| Crystal | Symmetry | Case | Theory | Remark | Result |
|---|---|---|---|---|---|
| LaB$_{6}$ | No. 221 | (110) facet, 5.8 Å film | PBE | - | N(E) within ~0.2 eV of E$_{F}$ 0.464 states/eV per atom |
| AlCu | No. 166 | - | PBEsol | - | N(E) within ~0.2 eV of E$_{F}$ 0.333 states/eV per atom |
| Ti | - | (10$\bar{1}$0)-oriented slab, about 13 Å thick, with Nb for the outermost Ti | PBE | - | N(E) within ~0.2 eV of E$_{F}$ 1.385 states/eV per atom |
| W | - | - | PBEsol | - | N(E) within ~0.2 eV of E$_{F}$ 0.453 states/eV per atom; average band velocity magnitude at E$_{F}$ 8.066 10⁵ m/s |
| α-MoSi$_{2}$ | No. 139 | (001) facet, 11.8 Å film | WC | - | N(E) within ~0.2 eV of E$_{F}$ 0.369 states/eV per atom |
| TiNbRu2 | P4/mmm | (110) surface, 8.6 Å film | revPBE | doubtful | N(E) within ~0.2 eV of E$_{F}$ 0.766 states/eV per atom |
| GeBi$_{2}$Se$_{2}$Te$_{2}$ | No. 166 | (10$\bar{1}$1) facet, 10.7 Å film | PBEsol | doubtful | N(E) within ~0.2 eV of E$_{F}$ 0.141 states/eV per atom |
| CoCuAl2 | P4/mmm | - | PBEsol | - | N(E) within ~0.2 eV of E$_{F}$ 0.445 states/eV per atom; average band velocity magnitude at E$_{F}$ 4.904 10⁵ m/s; spin polarisation in the vicinity of the Fermi level 1.93 %; largest local spin magnetic moment μ$_{spin}$ 0.364 Bohr magnetons |